Calculated properties

* ZrIr (space group Cmcm): r2SCAN + SOC (remark: not checked against measurements) electron-phonon coupling constant λ 0.211, transport electron-phonon coupling constant λ_tr (along a) 0.234, transport electron-phonon coupling constant λ_tr (along b) 0.240, transport electron-phonon coupling constant λ_tr (along c) 0.213, logarithmic average phonon energy ω_log 12.1 meV
* ZnO (space group P63mc), Cd solute atom at an Zn lattice site near the I1 SF on (0001), charge 0: r²SCAN Bader charge of Cd (on the site nearest the fault plane) 1.21 e, distance from Cd to its nearest atom (on the site nearest the fault plane) 2.161 Å, Bader charge of Cd (far from the fault) 1.22 e, distance from Cd to its nearest atom (far from the fault) 2.16 Å, relaxation volume (far from the fault) 7.5 Å³